Simulation summary

* gas-phase addition of H2 to WOCl4 to form WH(OH)Cl4: ωB97X-D3(BJ) product H-H distance (bond broken in the reaction) 3.58 Å, MBO(H···H) in the product, broken bond 0.00, newly formed W–H bond distance in the product 1.66 Å, Mayer bond index for the W-H bond formed in the product 0.90, newly formed H–O bond distance in the product 0.98 Å, Mayer bond index for the H-O bond formed in the product 0.91